Calculated properties

Crystal & System & Method & Remark & out-of-plane component of the cation–anion relative polar displacement for cation layer 1 [Å] & out-of-plane component of the cation–anion relative polar displacement for cation layer 2 [Å] & out-of-plane component of the cation–anion relative polar displacement for cation layer 3 [Å] & out-of-plane component of the cation–anion relative polar displacement for cation layer 4 [Å] & out-of-plane component of the cation–anion relative polar displacement for cation layer 5 [Å] & out-of-plane component of the cation–anion relative polar displacement for cation layer 6 [Å] \\
\hline
shorted parallel-plate capacitor made of (0001)-oriented WZ Al$_{0.67}$Sc$_{0.33}$N and (111)-oriented, titanium-terminated TiN electrodes & 8 cation planes thick, ordered alloy with zigzag chains of the rarer cation, rock-salt TiN strained to fit the film, abrupt single-domain model, polarized from bottom to top, with one N vacancy in the outermost layer at the top interface, one per 55 Å², neutral cell, planes counted from the interface that the polarization points away from & r2SCAN+rVV10 & not checked against measurements; the electrode is strained by up to 5.6% & 0.62 & 0.51 & 0.52 & 0.52 & 0.53 & 0.52 \\
orthorhombic (Pca2_1) HfO$_{2}$(111) ferroelectric capacitor with Ru(0001) electrodes at zero bias & 6 cation planes thick, hcp Ru strained to fit the film, abrupt single-domain model, polarization counted from cubic fluorite, with 1/2 O added for each outermost cation at its top interface, polarized away from the top interface, planes counted from the interface that the polarization points away from & r2SCAN+rVV10 & not checked against measurements & 0.17 & 0.15 & 0.16 & 0.16 & 0.15 & 0.20 \\
ferroelectric t-PbTiO$_{3}$(001) (P4mm) between (001)-oriented platinum plates with no voltage across them & d = 17 cation planes, PbO termination, fcc Pt coherently strained to it, sharp single-domain model, top-interface terminal cations entirely Ba, polarization away from the top interface, plane 1 at the interface P points away from & r2SCAN+rVV10 & not checked against measurements & 0.75 & 0.39 & 0.39 & 0.32 & 0.42 & 0.32 \\